crystal; symmetry; system; functional; result; measured
monoclinic RbAlPBr; Cc; under biaxial strain of +1.5% in the (100) plane; PBEsol; "a-axis length 7.533 Å; cell length b 12.21 Å; unit-cell parameter c 5.991 Å; crystal density 2.930 g cm⁻³; nearest-neighbor distance averaged over all atoms 2.661 Å; distance from rubidium to the closest atom in its first coordination shell 3.523 Å"; -
rhombohedral Bi2MnFeO6; R3; -; PBEsol; "a-axis length 5.492 Å; unit-cell parameter c 13.42 Å; crystal density 8.880 g cm⁻³; nearest-neighbor distance averaged over all atoms 2.022 Å; distance from oxygen to the closest atom in its first coordination shell 1.923 Å; longest O–neighbour distance in the first coordination sphere 2.071 Å"; -
orthorhombic GeSiO4; Cmmm; -; PBE; "a-axis length 6.144 Å; cell length b 6.207 Å; unit-cell parameter c 2.809 Å; crystal density 5.106 g cm⁻³; nearest-neighbor distance averaged over all atoms 1.829 Å; distance from oxygen to the closest atom in its first coordination shell 1.815 Å"; -
Ti2SiGe; Pmma; -1% biaxial strain in the (010) plane; r²SCAN; "a-axis length 6.313 Å; cell length b 3.609 Å; unit-cell parameter c 6.104 Å; crystal density 4.690 g cm⁻³; nearest-neighbor distance averaged over all atoms 2.588 Å; distance from germanium to the closest atom in its first coordination shell 2.588 Å"; -
CdHg2Zn3O6; Cm; +1.5% biaxial strain in the (100) plane; PBEsol; "a-axis length 18.39 Å; cell length b 3.400 Å; unit-cell parameter c 5.498 Å; crystal density 7.784 g cm⁻³; nearest-neighbor distance averaged over all atoms 2.043 Å; distance from cadmium to the closest atom in its first coordination shell 2.163 Å"; -
Co2RuO4; Imma; +1% uniaxial strain along [010]; PBE; "a-axis length 5.544 Å; cell length b 6.017 Å; unit-cell parameter c 8.593 Å; crystal density 6.557 g cm⁻³; nearest-neighbor distance averaged over all atoms 1.952 Å; distance from cobalt to the closest atom in its first coordination shell 1.935 Å"; -
monoclinic Ga6N5P; Cm; uniaxial strain ε = +1.5% along [010]; PBEsol; "a-axis length 17.09 Å; cell length b 3.328 Å; unit-cell parameter c 5.359 Å; crystal density 5.658 g cm⁻³; nearest-neighbor distance averaged over all atoms 1.979 Å; distance from phosphorus to the closest atom in its first coordination shell 2.222 Å"; -
tetragonal Pb2TiSnO6; P4/mmm; at 3 GPa; PBE; "a-axis length 4.035 Å; unit-cell parameter c 8.014 Å; crystal density 8.615 g cm⁻³; nearest-neighbor distance averaged over all atoms 2.144 Å; distance from lead to the closest atom in its first coordination shell 2.787 Å; longest Pb–neighbour distance in the first coordination sphere 2.901 Å"; -
hexagonal NbP (niobium phosphide); P-6m2; under biaxial strain of +0.75% in the (0001) plane; PBEsol; "a-axis length 3.316 Å; unit-cell parameter c 3.302 Å; crystal density 6.543 g cm⁻³; nearest-neighbor distance averaged over all atoms 2.528 Å; distance from phosphorus to the closest atom in its first coordination shell 2.528 Å; longest P–neighbour distance in the first coordination sphere 2.528 Å"; unstrained NbP (tetragonal, I41md): density = 6.54 g/cm³ (theoretical density)
KLaTi2O6; I-42m; -1% uniaxial strain along [001]; PBEsol; "a-axis length 5.483 Å; unit-cell parameter c 7.773 Å; crystal density 5.256 g cm⁻³; nearest-neighbor distance averaged over all atoms 2.074 Å; distance from oxygen to the closest atom in its first coordination shell 1.943 Å; longest O–neighbour distance in the first coordination sphere 1.959 Å"; -
tetragonal Ni7Au; P4/mmm; -; PBE; "a-axis length 5.158 Å; unit-cell parameter c 3.551 Å; crystal density 10.68 g cm⁻³; nearest-neighbor distance averaged over all atoms 2.494 Å; distance from nickel to the closest atom in its first coordination shell 2.450 Å; longest Ni–neighbour distance in the first coordination sphere 2.708 Å"; -
Li2Fe3TeO8; P63mc; -; PBE; "a-axis length 5.955 Å; unit-cell parameter c 9.884 Å; crystal density 4.780 g cm⁻³; nearest-neighbor distance averaged over all atoms 1.965 Å; distance from oxygen to the closest atom in its first coordination shell 1.842 Å; longest O–neighbour distance in the first coordination sphere 2.125 Å"; -